Simulation summary

We ran r2SCAN ΔSCF on r2SCAN+rVV10 geometries on a surface Ru atom (bonded to 2 H and 9 Ru, and to O of the adsorbate; level with the adsorbate-free surface's top heavy atom) beside reacted AlMe2(OiPr) (split into C4H10AlO (on Ru) and CH4 (with H from the slab, with no bond to the surface)) on Ru(0001), with a full layer of H in fcc hollows (coverage 0.99 per nm²) (remark: its lab check passed, but had no case like this; other products may be lower) and found that its Ru 3d5/2 BE (vs. EF, one-point calibration to experiment) is 279.97 eV, its Ru 3d5/2 chemical shift referenced to the substrate's own Ru 3d5/2 line is -0.02 eV, its initial-state Ru 3d5/2 chemical shift referenced to the substrate signal is 0.07 eV and its ΔBE_final(Ru 3d5/2) vs. substrate peak is -0.09 eV.